Computed values

When the R-3m CdCN2(01-12)/R-3m RbNdS2(10-14) interface is calculated with r2SCAN+rVV10 with HSE06 band edges (remark: 4f levels left out), the valence band discontinuity ΔE_v (positive if higher in the film) is 0.19 eV and the conduction band discontinuity ΔE_c (positive if higher in the film) is 0.71 eV.
We ran r2SCAN+rVV10 with HSE06 band edges on Cd(0001) on BeO(10−10) (wurtzite structure) and found that its n-SBH is 4.85 eV.